First-principles data

Crystal  System  Theory  Remark  Net s spin on the atom (in its PAW sphere) [electrons]  Net p spin on the atom (in its PAW sphere) [electrons]
amorphous In-Ga-Zn oxide (In:Ga:Zn = 1:3:2)  O atom (neighbours Ga at 1.86 Å (which has 4 O), In at 2.13 Å (4 O), In at 2.24 Å (6 O); 2.14 Å from the defect) at an O vacancy holding one H (charge 0; as H on metal; the missing O was bonded to 1 In, 1 Ga and 2 Zn; nearest metals Ga at 1.6 Å, Zn at 1.9 Å, In at 2.6 Å, Zn at 2.6 Å and Zn at 3.6 Å)  LAK on r2SCAN geometries  a learned potential made the glass; it may ionize in a larger cell; this form is never the stable one in HSE06  0.007  0.089